DFT results

Q: What does r2SCAN give for Al₆CuLa₂Si₄ in R-3m, rhombohedral?
A: The electrons per atom (filled shells, La 5d) is 2.2, the band centre from the Fermi level (filled shells, La 5d) is -2.77 eV, the electrons per atom (filled shells, La 4f) is 0.2, the band centre from the Fermi level (filled shells, La 4f) is -2.00 eV, the electrons per atom (filled shells, Cu 3d) is 9.7 and the band centre from the Fermi level (filled shells, Cu 3d) is -4.54 eV.

Task: estimate the r2SCAN result for Ag₃Au₄Pt in I4/mmm, tetragonal.
Answer: electrons per atom (filled shells, Pt 5d) 9.3, band centre from the Fermi level (filled shells, Pt 5d) -2.36 eV, electrons per atom (filled shells, Ag 4d) 9.9, band centre from the Fermi level (filled shells, Ag 4d) -4.58 eV, electrons per atom (filled shells, Au 5d) 9.8 and band centre from the Fermi level (filled shells, Au 5d) -4.26 eV